DFT results

With ωB97M-V//PBE0-D3(BJ), we obtain for the gas-phase reaction MoO2(NEt2)2 → MoO2(NEt2) + NEt2 (remark: not checked against measurements) a bond dissociation enthalpy (BDE) at 298 K of 316.2 kJ/mol, a Gibbs energy change on reaction at 298 K and 1 bar of 253 kJ/mol, a Gibbs energy change on reaction at 500 K and 1 bar of 209 kJ/mol and a Gibbs energy change on reaction at 700 K and 1 bar of 166 kJ/mol.
With ωB97M-V//PBE0-D3(BJ), we obtain for the gas-phase reaction BMe2(OCH2CF3) → BMe2 + OCH2CF3 (remark: not checked against measurements) a bond dissociation enthalpy (BDE) at 298 K of 578.1 kJ/mol, a Gibbs energy change on reaction at 298 K and 1 bar of 520 kJ/mol, a Gibbs energy change on reaction at 500 K and 1 bar of 478 kJ/mol and a Gibbs energy change on reaction at 700 K and 1 bar of 436 kJ/mol.